Simulation summary

Within r2SCAN, CaPd$_{4}$Bi in F$\bar{4}$3m is found to have a plasma energy ħω_p of 3.66 eV, an RMS Fermi velocity of 3.55 ×10⁵ m/s and a ρ$_{0λ}$ product of 14.2 ×10⁻¹⁶ Ω m².